## SmH<sub>3</sub> (P-3c1, trigonal), (10-11) surface plane, 2 H termination above H and Sm
r²SCAN results
remark: 4f levels left out
mean tensile surface stress (τ<sub>11</sub> + τ<sub>22</sub>)/2: 0.7 N/m

## La11V4O26 (P-1), (11-2) surface, ending in O (out of 6 O) over 5 O (out of 6 O) and 2 O
r²SCAN results
mean tensile surface stress (τ<sub>11</sub> + τ<sub>22</sub>)/2: 1.3 N/m

## NiFe<sub>2</sub> (Cmcm, orthorhombic), (001) surface plane, NiFe2 termination above NiFe2
r²SCAN results
mean tensile surface stress (τ<sub>11</sub> + τ<sub>22</sub>)/2: 3.0 N/m

## W (Pm-3n, cubic), (111) surface plane, a half-occupied layer of W termination above 3 W
r²SCAN results
mean tensile surface stress (τ<sub>11</sub> + τ<sub>22</sub>)/2: 3.7 N/m

## GaMg<sub>3</sub>Sr (P2<sub>1</sub>/m, monoclinic), (001) surface plane, Mg termination above Sr
r²SCAN results
mean tensile surface stress (τ<sub>11</sub> + τ<sub>22</sub>)/2: 0.5 N/m

## TiBO<sub>3</sub> (C2/c, monoclinic), (10-1) surface plane, O termination above TiBO
r²SCAN+U results
mean tensile surface stress (τ<sub>11</sub> + τ<sub>22</sub>)/2: 0.6 N/m

## Cr<sub>2</sub>Nb<sub>2</sub>C<sub>3</sub> (C2/m, monoclinic), (001) surface plane, Cr termination above C
r²SCAN results
mean tensile surface stress (τ<sub>11</sub> + τ<sub>22</sub>)/2: 1.1 N/m

## HgAg<sub>2</sub>SiSe<sub>2</sub>S<sub>2</sub> (C2, monoclinic), (100) surface plane, a half-occupied layer of Ag termination above Se
r²SCAN results
mean tensile surface stress (τ<sub>11</sub> + τ<sub>22</sub>)/2: 0.0 N/m

## Nb<sub>8</sub>Hf (C2/m, monoclinic), (310) surface plane, Nb8Hf termination above Nb8Hf
r²SCAN results
mean tensile surface stress (τ<sub>11</sub> + τ<sub>22</sub>)/2: 2.3 N/m

## In<sub>8</sub>IrLa<sub>2</sub> (P4/mmm, tetragonal), (113) surface plane, 2 In termination above LaIn
r²SCAN results
mean tensile surface stress (τ<sub>11</sub> + τ<sub>22</sub>)/2: 0.9 N/m

## Sn<sub>2</sub>Pu (I4<sub>1</sub>/amd, tetragonal), (001) surface plane, Sn termination above Pu
r²SCAN results
mean tensile surface stress (τ<sub>11</sub> + τ<sub>22</sub>)/2: 0.1 N/m

## K<sub>2</sub>Ni(H<sub>2</sub>P<sub>2</sub>O<sub>7</sub>)<sub>2</sub>·2H<sub>2</sub>O (P-1, triclinic), (001) surface plane, O termination above H, O and HO
r²SCAN+U results
mean tensile surface stress (τ<sub>11</sub> + τ<sub>22</sub>)/2: 0.4 N/m

## InAgTe<sub>2</sub> (I-42d, tetragonal), (001) surface plane, a half-occupied layer of Te termination above AgIn
r²SCAN+rVV10 results
mean tensile surface stress (τ<sub>11</sub> + τ<sub>22</sub>)/2: 0.5 N/m

## HfZnN<sub>2</sub> (I4<sub>1</sub>/amd, tetragonal), (100) surface plane, HfZnN2 termination above HfZnN2
r²SCAN results
mean tensile surface stress (τ<sub>11</sub> + τ<sub>22</sub>)/2: 2.1 N/m

## K<sub>2</sub>S<sub>2</sub>O<sub>8</sub> (P-1, triclinic), (001) surface plane, O termination above O and K
r²SCAN results
mean tensile surface stress (τ<sub>11</sub> + τ<sub>22</sub>)/2: 0.3 N/m

## antiperovskite SnCa<sub>3</sub>O, (110) surface plane, a half-occupied layer of Ca termination above CaSnO
r²SCAN results
remark: The ionisation energy lies outside the usual range, so it may be wrong
mean tensile surface stress (τ<sub>11</sub> + τ<sub>22</sub>)/2: 0.2 N/m